Simulation summary

The initial uptake of tricarbonyl(2,3-dimethylbutadiene)ruthenium after the inhibitor butanal (100 Pa; a full layer wherever it stays) on adsorbate-free TiN(100) versus a-Si3N4 with coverages of 4.3 NH2 nm⁻² and 4.3 NH nm⁻² (precursor at 10 Pa) was studied in transition-state theory on r2SCAN+rVV10 (no better than guessing on published processes) (remark: this method missed its lab check on sticking probabilities; first steps on ideal surfaces, not a film's selectivity; one patch of a glass that a learned potential made; the limits are for a further step that takes 1 s or no time; the slab has a lower form; this approach missed its lab check on selectivity; uptake on TiN(100) is rough), where its lower-bound log₁₀ uptake-rate ratio, TiN(100)/Si3N4, at 150 °C equals -19.7, its lower-bound log₁₀ uptake-rate ratio, TiN(100)/Si3N4, at 250 °C equals -16.5, its lower-bound log₁₀ uptake-rate ratio, TiN(100)/Si3N4, at 350 °C equals -14.4, its upper bound on log10(r_TiN(100)/r_Si3N4) at 150 °C equals -18.2, its upper bound on log10(r_TiN(100)/r_Si3N4) at 250 °C equals -15.2 and its upper bound on log10(r_TiN(100)/r_Si3N4) at 350 °C equals -13.1.